Calculated properties

Within PBEsol+DMFT, a (100) slab of FeMnBaP2 (approximately 8 Å thick, with V on the outermost Mn sites) is found to have a calculated band gap of 0.00 eV.
Mo2WNi3P3 in Amm2 was studied in LDA (remark: doubtful: it includes the strain energy of another functional's geometry), where its ΔE_mix vs. P-62m WNiP and P-62m MoNiP equals -2.139 meV per atom.
Within HSE06, Ge substituting for Pt in fluorite-type PtSn2 in Fm-3m (1 in 8) (remark: doubtful) is found to have a mean density of states in a window of roughly ±0.4 eV centred on E_F of 0.376 states/eV per atom.
A titanium atom occupying a copper lattice site in T′-phase lanthanum cuprate (1 out of 5) was studied in r2SCAN, where its length of lattice vector a equals 4.021 Å, its length of lattice vector c equals 12.58 Å, its mean distance between the dopant and its 4 nearest neighbours equals 1.946 Å and its volumetric strain based on volume per atom equals 1.152 %.
Within PBEsol, BiAu4Ca2Ba2Sb3 in #8 is found to have a formation energy per atom of -0.85 eV per atom.
AlGa3P2Sb2 (11-20) in #160 (thickness t = 6.1 Å) was studied in PBEsol, where its mean density of states in a window of roughly ±0.2 eV centred on E_F equals 0.111 states/eV per atom.
ZrFe4Ge2 in P42/mnm was studied in r2SCAN (remark: doubtful), where its formation energy per atom equals -0.24 eV per atom.
An indium atom occupying an iron lattice site in L12 PtFe3 in #221 (1 out of 24) was studied in PBEsol, where its mean density of states in a window of roughly ±0.4 eV centred on E_F equals 1.168 states/eV per atom, its degree of spin polarisation around E_F equals -25.47 % and its largest single-site spin moment (m_max) equals 2.736 Bohr magnetons.
Within HSE06, a neutral As vacancy (site 2 of 3) in InGa4As5 in I-4m2 (30-atom cell, from the pure elements) (remark: doubtful: it includes the strain energy of another functional's geometry) is found to have an energy of formation of 3.68 eV.
Within rev-vdW-DF2, ZnSbI in #11 is found to have a length of lattice vector a of 4.640 Å, a lattice parameter b of 4.203 Å, a length of lattice vector c of 10.80 Å, a theoretical density of 5.069 g/cm³, an average nearest-neighbor distance ⟨d_NN⟩ of 2.654 Å and an average distance from Sb to its 4 nearest neighbors of 2.744 Å.
Within LDA, SnPb4SeTe4 (11-20) in #166 (thickness t = 9.0 Å) (remark: doubtful: it includes the strain energy of another functional's geometry) is found to have a surface formation energy of 0.41 J m⁻².
An ultrathin sheet of ScTeI was studied in HSE06, where its calculated widest DOS gap near the Fermi level E_F equals 1.665 eV and its calculated energy gap between occupied and unoccupied states equals 1.665 eV.
ZrNiCuAl in P-6m2 was studied in optB86b-vdW, where its mean density of states in a window of roughly ±0.4 eV centred on E_F equals 0.597 states/eV per atom.
CdMg2S2Se in #36 was studied in SCAN (remark: doubtful: it includes the strain energy of another functional's geometry), where its formation energy per atom equals -1.32 eV per atom.
Within PET-MAD-S 1.6 (machine-learned potential), V2TiN in #129 is found to have a K_0 of 188 GPa.
AgSr2Ge2 in #12 was studied in HSE06, where its calculated band gap equals 0.00 eV.